Simulation summary

DFT (r2SCAN) gives a disordered solid solution of La3Ir0.25Ta0.75O7 [Cmcm, #63] a mean sizes of spin moments in atomic spheres (Ir) of 0.80 μB.
r2SCAN+U gives a disordered solid solution of CaTi0.5Mn0.5O3 [Pnma, #62] a mean sizes of spin moments in atomic spheres (Mn) of 2.56 μB.
r2SCAN+U predicts that a random alloy of GdTi0.25Al0.75O3 [Pnma] has a mean sizes of spin moments in atomic spheres (Gd) of 6.85 μB and a mean sizes of spin moments in atomic spheres (Ti) of 0.64 μB.
DFT (r2SCAN) gives a random alloy of Ti5Ge1.5Ga1.5 [P63/mcm] a mean sizes of spin moments in atomic spheres (Ti) of 0.17 μB.